formula & system & theory & remark & core-level Y 3d5/2 binding-energy shift (relative to the substrate's own line) [eV] \\
\hline
fluorinated bixbyite Y2O3(111), with 3.1 bridging F per nm² & surface Y atom (bonded to 5 O, and to O of the adsorbate; 1.4 Å below the adsorbate-free surface's top heavy atom) beside reacted acetylacetone (enol) (split into C5H7O2 (on Y) and H (on O)), coverage 0.52 per nm² & PBEsol ΔSCF on r²SCAN+rVV10 geometries & its lab check passed, but had no case like this; other products may be lower; less sure for a transition metal in a compound & 0.42 \\